According to MACE-MPA-0 (machine-learned potential), CsCl-type FeAl(110) (10.2 Å thick film) has a surface formation energy of 1.8 J/m^2.